First-principles data

## Mo₂S₃Te (Imm2, No. 44)
PET-MAD-S 1.6 (machine-learned potential) results
remark: doubtful: it includes the strain energy of another functional's geometry
heat of formation: -0.8 eV per atom

## Ni₄AgCuSn₂ (P4/mmm, No. 123)
SevenNet-l3i5 (machine-learned potential) results
remark: doubtful: it relaxed to a cell whose proportions differ from the given one's by over 8%
heat of formation: -0.1 eV per atom

## VRuSi (F4̄3m, No. 216)
PBEsol results
heat of formation: -0.2 eV per atom

## GeMoCSn (Pmm2)
PBE results
heat of formation: 0.7 eV per atom